Calculated properties

r2SCAN meta-GGA gives Ca₂ScPt₇P₃ (#119) a ρ of 11.87 g/cc, an energy above the convex hull of competing phases of -61 meV/atom, a cohesive energy per atom of 5.62 eV/atom and a total DOS at the Fermi energy of 0.29 per eV per atom.

Experimentally, SnSe (Pnma) has a density of 6.18 g/cm³ (theoretical (fully dense) density). HSE06 hybrid DFT gives rock-salt SnSe a ρ of 6.06 g/cc and an energy above the convex hull of competing phases of 41 meV/atom.

In the lab, Mg3Sb2 (hexagonal, P-3m1) shows a density of 3.99 g/cm³ (298 K). r2SCAN meta-GGA gives Mg₃Sb₂ (#10) a ρ of 3.73 g/cc, an energy above the convex hull of competing phases of 22 meV/atom and a cohesive energy per atom of 2.54 eV/atom.

r2SCAN meta-GGA predicts that CuAuWTe₄ (#112) has a ρ of 7.46 g/cc, an energy above the convex hull of competing phases of 47 meV/atom and a cohesive energy per atom of 3.54 eV/atom.

r2SCAN meta-GGA predicts that YMg4Zr4 (I4/mmm) has a ρ of 4.25 g/cc, an energy above the convex hull of competing phases of 49 meV/atom, a cohesive energy per atom of 3.75 eV/atom and a total DOS at the Fermi energy of 0.84 per eV per atom.

HSE06+D3 gives InGaO2 (R3m) a ρ of 6.49 g/cc and an energy above the convex hull of competing phases of 280 meV/atom.

r²SCAN+rVV10 gives InGaSe₃ (#156) a ρ of 5.53 g/cc, an energy above the convex hull of competing phases of 21 meV/atom and a cohesive energy per atom of 3.43 eV/atom.

r2SCAN meta-GGA predicts that SrPd3O4 (Pm-3n) has a ρ of 7.83 g/cc, an energy above the convex hull of competing phases of -87 meV/atom, a cohesive energy per atom of 4.48 eV/atom and a total DOS at the Fermi energy of 0.14 per eV per atom.

r²SCAN+rVV10 predicts that Li₄Ir₃F (#194) has a ρ of 11.01 g/cc, an energy above the convex hull of competing phases of 41 meV/atom, a cohesive energy per atom of 4.70 eV/atom and a total DOS at the Fermi energy of 0.40 per eV per atom.

r2SCAN meta-GGA predicts that Cd₂SnGeP₄ (#82) has a ρ of 4.68 g/cc, an energy above the convex hull of competing phases of 4 meV/atom and a cohesive energy per atom of 3.02 eV/atom.

r²SCAN+rVV10 predicts that HgBe₃F₆ (#8) (spin-unpolarized) has a ρ of 3.35 g/cc and a cohesive energy per atom of 4.86 eV/atom.

r2SCAN meta-GGA predicts that ordered W₀.₅Mo₀.₅ (#65) has a ρ of 14.72 g/cc, an energy above the convex hull of competing phases of 7 meV/atom, a cohesive energy per atom of 6.80 eV/atom and a total DOS at the Fermi energy of 0.46 per eV per atom.

r2SCAN meta-GGA gives Ba₃HfTi₂O₉ (#164) a ρ of 6.90 g/cc, an energy above the convex hull of competing phases of 8 meV/atom and a cohesive energy per atom of 6.64 eV/atom.

Measurements on BaZrO3 (Pm-3m) find a density of 6.26 g/cm³ (pycnometry). r2SCAN meta-GGA gives cubic BaZrO₃ (#221) a ρ of 6.17 g/cc, an energy above the convex hull of competing phases of -52 meV/atom and a cohesive energy per atom of 6.83 eV/atom.

r²SCAN+rVV10 predicts that In3Se4 (R-3m) has a ρ of 6.22 g/cc, an energy above the convex hull of competing phases of 11 meV/atom, a cohesive energy per atom of 3.34 eV/atom and a total DOS at the Fermi energy of 0.14 per eV per atom.

r²SCAN+U gives P2-type NaCoO₂ a ρ of 5.06 g/cc and an energy above the convex hull of competing phases of 13 meV/atom.

r²SCAN+rVV10 gives YBiZrO₅ (#160) a ρ of 7.32 g/cc, an energy above the convex hull of competing phases of 122 meV/atom and a cohesive energy per atom of 6.34 eV/atom.

In the lab, VO2 (P21/c) shows a density of 4.65 g/cm³. r²SCAN+U gives VO₂ (#51) a ρ of 4.66 g/cc and an energy above the convex hull of competing phases of 8 meV/atom.

DFT (PBEsol) gives Cu3Ga (I4/mmm) a ρ of 9.00 g/cc, an energy above the convex hull of competing phases of 7 meV/atom and a total DOS at the Fermi energy of 0.30 per eV per atom.

r2SCAN meta-GGA gives Sb₂SiO₅ (#36) a ρ of 5.35 g/cc, an energy above the convex hull of competing phases of 60 meV/atom and a cohesive energy per atom of 4.95 eV/atom.

r2SCAN meta-GGA gives Li₂MgSiO₄ (#82) a ρ of 2.64 g/cc, an energy above the convex hull of competing phases of 24 meV/atom and a cohesive energy per atom of 5.40 eV/atom.

DFT (PBEsol) predicts that BeAlCrSe₄ (#74) has a ρ of 5.10 g/cc and an energy above the convex hull of competing phases of 24 meV/atom.

r2SCAN meta-GGA gives HgCdSi₂As₄ (#82) a ρ of 5.79 g/cc, an energy above the convex hull of competing phases of 20 meV/atom and a cohesive energy per atom of 2.92 eV/atom.

r2SCAN meta-GGA predicts that RbAsOF2 (P212121) has a ρ of 4.02 g/cc, an energy above the convex hull of competing phases of 3 meV/atom and a cohesive energy per atom of 3.88 eV/atom.

r2SCAN meta-GGA predicts that Bi₂Se₂S (#166) has a ρ of 6.91 g/cc, an energy above the convex hull of competing phases of -3 meV/atom and a cohesive energy per atom of 2.95 eV/atom.

r²SCAN+rVV10 predicts that CdZnS2 (I-42d) has a ρ of 4.57 g/cc, an energy above the convex hull of competing phases of 7 meV/atom and a cohesive energy per atom of 3.16 eV/atom.

DFT (PBEsol) predicts that Mg3Pd6Sn (P4/mmm) has a ρ of 8.88 g/cc, an energy above the convex hull of competing phases of 70 meV/atom and a total DOS at the Fermi energy of 0.29 per eV per atom.

Experiment gives CuGaSe2 (I-42d) a cohesive energy of 3.456 eV per atom (mass spectrometry). Experiment gives CuGaSe2 (chalcopyrite, I-42d) a density of 5.56 g/cm³. r2SCAN meta-GGA gives CuAu-type CuGaSe₂ a ρ of 5.55 g/cc, an energy above the convex hull of competing phases of 11 meV/atom and a cohesive energy per atom of 3.51 eV/atom.

r2SCAN meta-GGA gives Sc₄Mg₉N₃ (#166) a ρ of 2.46 g/cc, an energy above the convex hull of competing phases of 4 meV/atom, a cohesive energy per atom of 3.69 eV/atom and a total DOS at the Fermi energy of 0.36 per eV per atom.

r2SCAN meta-GGA gives CdZnGa₃As₃S₂ (#31) a ρ of 4.97 g/cc, an energy above the convex hull of competing phases of 17 meV/atom and a cohesive energy per atom of 3.17 eV/atom.

r²SCAN+D4 gives Ge4Te5 (P-3m1) a ρ of 6.26 g/cc, an energy above the convex hull of competing phases of 33 meV/atom and a total DOS at the Fermi energy of 0.58 per eV per atom.

r2SCAN meta-GGA gives Cs₃Ag (#189) a ρ of 2.47 g/cc, an energy above the convex hull of competing phases of 52 meV/atom, a cohesive energy per atom of 1.18 eV/atom and a total DOS at the Fermi energy of 0.78 per eV per atom.